compound	symmetry	method	volume [Å³ per atom]
AlN5P2Zn	Cm, monoclinic	r2SCAN meta-GGA	10.7